{"formula": "monoclinic Sc2GeTe4", "sg": "C2/m", "xc": "r2SCAN+rVV10 shifted to the HSE06 gap", "calculated absorption onset relative to the band gap [eV]": 0.47, "E_onset (direct absorption, α = 10/μm) [eV]": 1.84, "α_dir(589 nm) [per μm]": 42, "maximum theoretical PV efficiency for a 0.5-micrometer-thick absorber (direct absorption only) [%]": 17.3}
{"formula": "orthorhombic NaPdUS3", "sg": "Cmcm", "xc": "r2SCAN shifted to the HSE06 gap", "calculated absorption onset relative to the band gap [eV]": 0.21, "E_onset (direct absorption, α = 10/μm) [eV]": 1.46, "α_dir(589 nm) [per μm]": 30, "maximum theoretical PV efficiency for a 0.5-micrometer-thick absorber (direct absorption only) [%]": 27.1}
{"formula": "Au2B2SeS3", "sg": "C2", "xc": "r2SCAN shifted to the HSE06 gap", "calculated absorption onset relative to the band gap [eV]": 0.52, "E_onset (direct absorption, α = 10/μm) [eV]": 3.10, "α_dir(589 nm) [per μm]": 0.00, "maximum theoretical PV efficiency for a 0.5-micrometer-thick absorber (direct absorption only) [%]": 7.0}
{"formula": "monoclinic Ba2SiTe2Se2", "sg": "P2_1/m", "xc": "r2SCAN+rVV10 shifted to the HSE06 gap", "calculated absorption onset relative to the band gap [eV]": 0.48, "E_onset (direct absorption, α = 10/μm) [eV]": 3.15, "α_dir(589 nm) [per μm]": 0.00, "maximum theoretical PV efficiency for a 0.5-micrometer-thick absorber (direct absorption only) [%]": 7.2}
{"formula": "monoclinic Cs2Sc2ZrSe6", "sg": "C2/m", "xc": "r2SCAN+rVV10 shifted to the HSE06 gap", "calculated absorption onset relative to the band gap [eV]": 0.69, "E_onset (direct absorption, α = 10/μm) [eV]": 2.62, "α_dir(589 nm) [per μm]": 0.00, "maximum theoretical PV efficiency for a 0.5-micrometer-thick absorber (direct absorption only) [%]": 7.8}
{"formula": "triclinic Na2NiVS4", "sg": "P-1", "xc": "r2SCAN shifted to the HSE06 gap", "calculated absorption onset relative to the band gap [eV]": 0.45, "E_onset (direct absorption, α = 10/μm) [eV]": 2.83, "α_dir(589 nm) [per μm]": 0.58, "maximum theoretical PV efficiency for a 0.5-micrometer-thick absorber (direct absorption only) [%]": 16.3}
{"formula": "monoclinic Cu2HfSe3", "sg": "P2_1/m", "xc": "r2SCAN+rVV10 shifted to the HSE06 gap", "calculated absorption onset relative to the band gap [eV]": 0.05, "E_onset (direct absorption, α = 10/μm) [eV]": 1.98, "α_dir(589 nm) [per μm]": 13, "maximum theoretical PV efficiency for a 0.5-micrometer-thick absorber (direct absorption only) [%]": 28.4}
{"formula": "monoclinic Cs2Ag2PdBr6", "sg": "C2/m", "xc": "r2SCAN+rVV10 shifted to the HSE06 gap", "calculated absorption onset relative to the band gap [eV]": 0.32, "E_onset (direct absorption, α = 10/μm) [eV]": 2.93, "α_dir(589 nm) [per μm]": 0.00, "maximum theoretical PV efficiency for a 0.5-micrometer-thick absorber (direct absorption only) [%]": 7.7}
{"formula": "AgInTeS", "sg": "I212121", "xc": "r2SCAN+rVV10 shifted to the HSE06 gap", "calculated absorption onset relative to the band gap [eV]": 0.04, "E_onset (direct absorption, α = 10/μm) [eV]": 2.45, "α_dir(589 nm) [per μm]": 6.4, "maximum theoretical PV efficiency for a 0.5-micrometer-thick absorber (direct absorption only) [%]": 31.3}
{"formula": "rhombohedral Ba2AlTaS6", "sg": "R-3m", "xc": "r2SCAN shifted to the HSE06 gap", "calculated absorption onset relative to the band gap [eV]": 0.61, "E_onset (direct absorption, α = 10/μm) [eV]": 2.13, "α_dir(589 nm) [per μm]": 8.6, "maximum theoretical PV efficiency for a 0.5-micrometer-thick absorber (direct absorption only) [%]": 16.2}
{"formula": "PbEu2I6", "sg": "R-3m", "xc": "r2SCAN+rVV10 shifted to the HSE06 gap", "calculated absorption onset relative to the band gap [eV]": 0.51, "E_onset (direct absorption, α = 10/μm) [eV]": 5.22, "α_dir(589 nm) [per μm]": 0.00, "maximum theoretical PV efficiency for a 0.5-micrometer-thick absorber (direct absorption only) [%]": 7.7}
{"formula": "orthorhombic BaSrCdAsP", "sg": "Cmc2_1", "xc": "r2SCAN+rVV10 shifted to the HSE06 gap", "calculated absorption onset relative to the band gap [eV]": 0.17, "E_onset (direct absorption, α = 10/μm) [eV]": 2.43, "α_dir(589 nm) [per μm]": 5.1, "maximum theoretical PV efficiency for a 0.5-micrometer-thick absorber (direct absorption only) [%]": 27.1}
{"formula": "tetragonal GaCrCl2F", "sg": "P4/mmm", "xc": "r2SCAN+U shifted to the HSE06 gap", "calculated absorption onset relative to the band gap [eV]": 1.30, "E_onset (direct absorption, α = 10/μm) [eV]": 3.02, "α_dir(589 nm) [per μm]": 0.00, "maximum theoretical PV efficiency for a 0.5-micrometer-thick absorber (direct absorption only) [%]": 2.4}
{"formula": "orthorhombic GaIrSe3", "sg": "Pnma", "xc": "r2SCAN shifted to the HSE06 gap", "calculated absorption onset relative to the band gap [eV]": 0.25, "E_onset (direct absorption, α = 10/μm) [eV]": 2.77, "α_dir(589 nm) [per μm]": 0.00, "maximum theoretical PV efficiency for a 0.5-micrometer-thick absorber (direct absorption only) [%]": 11.5}
{"formula": "monoclinic Ca4BiAsI2", "sg": "P2/m", "xc": "r2SCAN shifted to the HSE06 gap + spin-orbit coupling", "calculated absorption onset relative to the band gap [eV]": 0.39, "E_onset (direct absorption, α = 10/μm) [eV]": 2.47, "α_dir(589 nm) [per μm]": 4.5, "maximum theoretical PV efficiency for a 0.5-micrometer-thick absorber (direct absorption only) [%]": 23.5}
{"formula": "monoclinic Ca2BiMnO6", "sg": "P2_1/m", "xc": "r2SCAN+U shifted to the HSE06 gap", "calculated absorption onset relative to the band gap [eV]": 0.38, "E_onset (direct absorption, α = 10/μm) [eV]": 2.70, "maximum theoretical PV efficiency for a 0.5-micrometer-thick absorber (direct absorption only) [%]": 17.9}